| Compound | System | Method | Remark | Average M–NH bond length for surface NH coordinated to 3 cations [Å] | Average Bader charge of surface NH bonded to 3 cations [e] | Average M–NH$_{2}$ bond length for surface NH$_{2}$ coordinated to 2 cations [Å] | Average Bader charge of surface NH$_{2}$ bonded to 2 cations [e] | ⟨d$_{M}$–O⟩ for surface μ_3-O [Å] | Mean Bader charge of 3-coordinate oxygen at the surface [e] |
|---|---|---|---|---|---|---|---|---|---|
| a free-standing (100) film of 8 cation layers cut from tetragonal (P42/nmc) HfO2 | indexed on a 3.6 × 3.6 × 5.2 Å cell, with 3 × (O replaced by NH) on each face per 37 Å² cell | r2SCAN+rVV10 | not checked against measurements; it may have no barrier to the lower form; only metastable | 2.24 | -1.23 | 2.36 | -0.66 | 2.13 | -1.34 |